| formula | space group | case | functional | remark | result | experiment |
|---|---|---|---|---|---|---|
| PbSn4Se5 | I4/mmm | under uniaxial strain of +1.2% in the [100] direction | GGA-PBE | - | V/N 28.4 A^3/atom | - |
| MnPS3 | C2/m | -4.5% uniaxial strain along [100] | LDA | - | magnetic moment 0.00 μB/atom | - |
| ScBiSb2Se6 | - | atomically thin sheet | GGA-PBEsol | doubtful | electron affinity χ 5.03 eV | - |
| FeNiS2 | Fd-3m | - | PET-OMat-S (machine-learned potential) | - | V/N 13.8 A^3/atom | - |
| BiSbSeTe2 | Cm | +2% biaxial strain in the (001) plane | PET-MAD-S 1.6+D3(BJ) (machine-learned potential) | - | V/N 32.5 A^3/atom | - |
| FePt2Pd | P4/mmm | - | LDA | - | magnetic moment 1.05 μB/atom | - |
| wurtzite BeSe | P63mc | +3% equibiaxial strain in (0001) | HSE06@PBE | - | calculated bandgap 4.09 eV | unstrained BeSe (adamantine, F-43m): band gap = 4.3 eV (300 K) |
| NaH2AlCO5 | Imma | under uniaxial strain of +1% in the [001] direction | GGA-PBEsol | - | longest Na–neighbour distance in the first coordination sphere 2.449 Å; avg. transverse strain εT -0.367 % | - |
| MoS2 | - | atomically thin sheet, -0.8% in-plane uniaxial strain perpendicular to the shortest lattice vector | SevenNet-l3i5 (machine-learned potential) | without LO-TO splitting | ω_max(Γ) 469 cm⁻¹ | - |
| Gd2RuMnO6 | Fm-3m | - | CHGNet 0.3.0 (machine-learned potential) | without LO-TO splitting | ω_max(Γ) 634 cm⁻¹ | - |
| Ca2TiPtO6 | C2/m | - | MACE-MPA-0+D3(BJ) (machine-learned potential) | - | formation energy -2.56 eV per atom | - |
| AuGaSi | F-43m | - | GGA-PBE | - | density ρ 8.545 g/cm³; average nearest-neighbour interatomic distance 2.650 Å; unit-cell parameter a 6.119 Å; ⟨d⟩ from the Au site to its 4 NNs 2.650 Å | - |